Fe3GaIn2 (P4/mmm, tetragonal)
functional: MACE-MPA-0 (machine-learned potential)
stiffness matrix element C11: 95.58 GPa
stiffness matrix element C12: 102.7 GPa
stiffness matrix element C13: 89.10 GPa
stiffness matrix element C33: 134.2 GPa
stiffness matrix element C44: 64.23 GPa

Rb2CdGeSe4 (I-4, tetragonal), under +3% shear between [100] and [001]
functional: SOGGA11
me*: 0.71 m₀

Mn3Al5 (Cmmm, orthorhombic), (001) biaxial strain, ε = +1.5%
functional: PET-OMat-S (machine-learned potential)
volume: 14.0 Å³/atom

Re3Ge (I4/mmm), on the lattice of Mn3Ge
functional: DFT (PBEsol)
density of states N(E) averaged over approximately EF ± 0.2 eV: 0.821 states/eV per atom
mean Fermi speed: 5.320 10⁵ m/s